* CsNbI3 [P63/mmc]: r²SCAN+rVV10 D_calc 5.27 g cm⁻³, energy relative to competing phases 101 meV atom⁻¹, cohesive energy Ec 3.37 eV/atom
* LiBeF3 [C2221]: PBE cell volume per atom 12 A^3/atom
* RbSbF6 [Fm-3m]: DD-r²SCANH with spin-orbit coupling theoretical VBM–CBM gap 13.7 eV
* SrIrZn4 [Cmcm], NSP calculation: r2SCAN formation energy from the elements -0.3 eV/atom